{"compound": "Mg3Ga2", "space_group": "#167", "method": "r2SCAN meta-GGA", "size of the Ga NMR quadrupolar coupling CQ [MHz]": 22.2, "maximum gallium nuclear quadrupole resonance (NQR) frequency [MHz]": 11.1}
{"compound": "BaCaZn2", "space_group": "Pmc21", "method": "r2SCAN meta-GGA", "size of the Ca NMR quadrupolar coupling CQ [MHz]": 2.97, "maximum calcium nuclear quadrupole resonance (NQR) frequency [MHz]": 0.570}
{"compound": "MoRu4Ga3", "space_group": "#139", "method": "r2SCAN meta-GGA", "size of the Ru NMR quadrupolar coupling CQ [MHz]": 27.0, "maximum ruthenium nuclear quadrupole resonance (NQR) frequency [MHz]": 7.48}
{"compound": "SrGaMoO5", "space_group": "#15", "method": "r2SCAN+U", "size of the Ga NMR quadrupolar coupling CQ [MHz]": 16.9, "maximum gallium nuclear quadrupole resonance (NQR) frequency [MHz]": 8.81, "main component Vzz of the EFG tensor at Mo [×10²¹ V/m²]": -12.9, "Mo quadrupolar asymmetry parameter ηQ": 0.59, "size of the Mo NMR quadrupolar coupling CQ [MHz]": 6.87, "maximum molybdenum nuclear quadrupole resonance (NQR) frequency [MHz]": 1.94}
{"compound": "CoNiSi", "space_group": "#62", "method": "r2SCAN meta-GGA", "size of the Ni NMR quadrupolar coupling CQ [MHz]": 7.86, "maximum nickel nuclear quadrupole resonance (NQR) frequency [MHz]": 4.46, "main component Vzz of the EFG tensor at Si [×10²¹ V/m²]": 3.15, "Si quadrupolar asymmetry parameter ηQ": 0.00}
{"compound": "Pb2MnAlS5", "space_group": "#36", "method": "r2SCAN meta-GGA", "size of the Al NMR quadrupolar coupling CQ [MHz]": 2.87, "maximum aluminum nuclear quadrupole resonance (NQR) frequency [MHz]": 0.798}
{"compound": "BiMo2O7(O3)", "space_group": "#11", "method": "r2SCAN+rVV10", "size of the Mo NMR quadrupolar coupling CQ [MHz]": 5.38, "maximum molybdenum nuclear quadrupole resonance (NQR) frequency [MHz]": 1.43}
{"compound": "HfNbCu2Sn4", "space_group": "#99", "method": "r2SCAN meta-GGA", "size of the Nb NMR quadrupolar coupling CQ [MHz]": 41.8, "maximum niobium nuclear quadrupole resonance (NQR) frequency [MHz]": 6.96, "main component Vzz of the EFG tensor at Cu [×10²¹ V/m²]": -0.37, "Cu quadrupolar asymmetry parameter ηQ": 0.43, "size of the Cu NMR quadrupolar coupling CQ [MHz]": 1.99, "maximum copper nuclear quadrupole resonance (NQR) frequency [MHz]": 1.02}
{"compound": "BaGaSnH", "space_group": "#156", "method": "r2SCAN meta-GGA", "size of the H NMR quadrupolar coupling CQ [MHz]": 0.031, "maximum hydrogen nuclear quadrupole resonance (NQR) frequency [MHz]": 0.024}
{"compound": "LaMgAg4In2", "space_group": "R-3m", "method": "r2SCAN meta-GGA", "size of the Mg NMR quadrupolar coupling CQ [MHz]": 2.10, "maximum magnesium nuclear quadrupole resonance (NQR) frequency [MHz]": 0.630, "main component Vzz of the EFG tensor at In [×10²¹ V/m²]": 2.15, "In quadrupolar asymmetry parameter ηQ": 0.00, "size of the In NMR quadrupolar coupling CQ [MHz]": 40.1, "maximum indium nuclear quadrupole resonance (NQR) frequency [MHz]": 6.69}
{"compound": "BiCuSnSe3", "space_group": "P21/m", "method": "r2SCAN+rVV10", "size of the Cu NMR quadrupolar coupling CQ [MHz]": 4.77, "maximum copper nuclear quadrupole resonance (NQR) frequency [MHz]": 2.56, "main component Vzz of the EFG tensor at Sn [×10²¹ V/m²]": 2.94, "Sn quadrupolar asymmetry parameter ηQ": 0.07}
{"compound": "C10H16ClNO", "space_group": "#4", "method": "r2SCAN+rVV10", "size of the N NMR quadrupolar coupling CQ [MHz]": 1.13, "maximum nitrogen nuclear quadrupole resonance (NQR) frequency [MHz]": 1.11, "main component Vzz of the EFG tensor at Cl [×10²¹ V/m²]": -1.03, "Cl quadrupolar asymmetry parameter ηQ": 0.44, "size of the Cl NMR quadrupolar coupling CQ [MHz]": 2.03, "maximum chlorine nuclear quadrupole resonance (NQR) frequency [MHz]": 1.05}
{"compound": "K2NaCrO4", "space_group": "I-4", "method": "r2SCAN+U", "size of the Cr NMR quadrupolar coupling CQ [MHz]": 27.9, "maximum chromium nuclear quadrupole resonance (NQR) frequency [MHz]": 14.0, "main component Vzz of the EFG tensor at O [×10²¹ V/m²]": 3.97, "O quadrupolar asymmetry parameter ηQ": 0.69, "size of the O NMR quadrupolar coupling CQ [MHz]": 2.46, "maximum oxygen nuclear quadrupole resonance (NQR) frequency [MHz]": 0.685}
{"compound": "MgGaAl", "space_group": "#62", "method": "r2SCAN meta-GGA", "size of the Ga NMR quadrupolar coupling CQ [MHz]": 5.58, "maximum gallium nuclear quadrupole resonance (NQR) frequency [MHz]": 2.82, "main component Vzz of the EFG tensor at Al [×10²¹ V/m²]": 0.28, "Al quadrupolar asymmetry parameter ηQ": 1, "size of the Al NMR quadrupolar coupling CQ [MHz]": 0.995, "maximum aluminum nuclear quadrupole resonance (NQR) frequency [MHz]": 0.263}
{"compound": "niobium indium carbide MAX phase", "method": "r2SCAN meta-GGA", "size of the In NMR quadrupolar coupling CQ [MHz]": 394, "maximum indium nuclear quadrupole resonance (NQR) frequency [MHz]": 65.6, "main component Vzz of the EFG tensor at C [×10²¹ V/m²]": 0.11, "C quadrupolar asymmetry parameter ηQ": 0.00}
{"compound": "Cs3LiNp3Se8", "space_group": "#166", "method": "r2SCAN+rVV10", "size of the Li NMR quadrupolar coupling CQ [MHz]": 0.023, "maximum lithium nuclear quadrupole resonance (NQR) frequency [MHz]": 0.012}